Computed values

Q: What does PBE give for NbTi$_{3}$Si$_{4}$ (Pmmm)?
A: The electronic density of states near the Fermi level (within about 0.4 eV) is 0.600 states/eV per atom.

Q: What does PBE give for an atomically thin sheet of BiSb3SeSTe4?
A: The m$_{h}$* (harmonic average over directions) is 0.556 mₑ and the mixing energy relative to isostructural BiSb$_{3}$Se$_{2}$Te$_{4}$ and BiSb$_{3}$S$_{2}$Te$_{4}$ sheets is 1.247 meV per atom.

Task: estimate the revPBE result for Si$_{2}$CGe(11$\bar{2}$0) surface (R3m) (10.0 Å thin film) (remark: doubtful: it includes the strain energy of another functional's geometry).
Answer: surface energy 0.2 J/m2

Task: estimate the PBE result for the point defect Cu$_\text{Co}$ in CoPtSi$_{2}$ (Pmc2$_{1}$) (1 in every 8 substituted).
Answer: substitution energy 1.3 eV

In experiments on CuInSe2 (chalcopyrite, I-42d), the electron affinity is 4.6 eV (300 K).
Q: What does WC give for chalcopyrite copper indium diselenide(110) surface (6.1 Å thin film)?
A: The electron affinity is 4.3 eV.

Q: What does LDA give for RhCo$_{2}$(010) surface (Immm) (9.0 Å thin film)?
A: The WF is 5.1 eV.

Task: estimate the PBE result for VTaNbC$_{3}$ (Imm2).
Answer: mean atomic volume 11 Å3/atom

Q: What does LDA give for the point defect Zr$_\text{Nb}$ in NbCo$_{2}$Ni (P4/mmm) (25% Zr doping) (remark: doubtful: the average over energy may be far from the value at the Fermi level itself, and can even change the other way)?
A: The near-E$_{F}$ spin polarization is -27.18 %.

Q: What does r2SCAN give for the point defect Ga$_\text{Si}$ in orthorhombic platinum silicide (25% Ga doping)?
A: The electronic density of states near the Fermi level (within about 0.4 eV) is 0.199 states/eV per atom.

Q: What does PET-OMat-S (machine-learned potential) give for K$_{4}$NiPdAs$_{4}$ (C2/m)?
A: The bulk modulus B$_{0}$ is 19 GPa.

Task: estimate the SevenNet-l3i5 (machine-learned potential) result for B substituting for C in Zr2InC MAX phase (P63/mmc) (1 in 8).
Answer: substitution energy 0.9 eV

Task: estimate the PET-OMat-S (machine-learned potential) result for Zr$_{4}$PtPd$_{3}$SiGe$_{3}$ (Pm).
Answer: bulk modulus B$_{0}$ 152 GPa

Task: estimate the LDA result for a 2D form of Sb$_{4}$Se$_{5}$S.
Answer: ionization potential 5.8 eV

Q: What does PW91 give for the point defect W$_\text{Ti}$ in AlB2-type titanium diboride (P6/mmm) (1 in every 8 substituted)?
A: The electronic density of states near the Fermi level (within about 0.4 eV) is 0.211 states/eV per atom.

Task: estimate the HSE06@PBE result for the (11-20) surface of MgZn3S4 (P3m1) (7.7 Å film).
Answer: ionization potential 7.1 eV

Q: What does PBE give for the point defect Sc$_\text{Zr}$ in ZrTiSi$_{4}$ (Amm2) (11.1% Sc doping)?
A: The electronic density of states near the Fermi level (within about 0.4 eV) is 0.271 states/eV per atom.

Q: What does r2SCAN give for a neutral Mg-on-Ag antisite in YAgMg (P31m) (27-atom cell)?
A: The mean outward relaxation of the nearest neighbours around the defect is 0.095 Å and the largest host-atom relaxation distance is 0.151 Å.

Task: estimate the PBE+D3(BJ) result for the (100) surface of SnGeO4 (Cmmm) (12.9 Å film) (remark: doubtful: it includes the strain energy of another functional's geometry).
Answer: surface energy 1.3 J/m2

Q: What does PBE give for Pb$_{3}$C$_{2}$Ge (P3m1)?
A: The electronic density of states near the Fermi level (within about 0.4 eV) is 0.264 states/eV per atom.

Q: What does HSEsol give for InGaAl2O6 (Cm)?
A: The theoretical bandgap is 4.6 eV.

Task: estimate the PBEsol result for the point defect N$_\text{O}$ in PtCoO$_{2}$ delafossite (12.5% N doping).
Answer: a 2.797 Å, lattice constant c 17.79 Å, average of the 4 shortest interatomic distances from the doping site 1.874 Å and atomic volume change ΔΩ/Ω$_{0}$ -0.434 %

Task: estimate the PBEsol result for the neutral point defect O$_\text{i}$ in MgZnO$_{2}$ (R3m) (28-atom host supercell, chemical potentials taken from the elemental phases).
Answer: E$_{form}$ 1.4 eV

Task: estimate the r2SCAN result for TiGeO$_{4}$(010) surface (Cmmm) (9.8 Å thin film).
Answer: mean nearest-neighbour (NN) spacing 1.881 Å, film thickness (nucleus to nucleus) 8.906 Å and minimum atomic pair distance r$_{min}$ 1.808 Å

Q: What does PBEsol give for the neutral point defect Va$_\text{Ge}$ in B20 cobalt monogermanide (Ge-rich limit, 32-atom supercell)?
A: The E$_{form}$ is 2.1 eV.